At the r2SCAN+rVV10 with HSE06 band edges level, Y at the Cd position in AgCdInS3 (space group Cm, No. 8) (at the defect's most favorable μ limit) shows a ΔH_f (E_F = E_VBM + E_g/2) of 1.24 eV.

According to r2SCAN, a neutral Cr vacancy in CrB4 (space group Immm, No. 71) (chromium chemical potential at its upper limit) has a formation energy without structural relaxation of 5.46 eV and a change in total magnetic moment of 0.0 μB.

At the r2SCAN level, CeRh2P2 (001) (space group P4/nmm, No. 129) (terminated by a half layer of P over Rh) shows an E_vac − E_F of 5.47 eV.

At the r2SCAN+rVV10 with HSE06 band edges level, a native As interstitial in SrCa8As6 (space group R-3, No. 148) shows a trap level E_t − E_v (+1/0) of 0.74 eV, a trap depth E_c − E_t (+1/0) of 1.31 eV, a trap level E_t − E_v (0/-1) of 0.76 eV, a trap depth E_c − E_t (0/-1) of 1.29 eV, a trap level E_t − E_v (-2/-3) of 1.55 eV and a trap depth E_c − E_t (-2/-3) of 0.50 eV.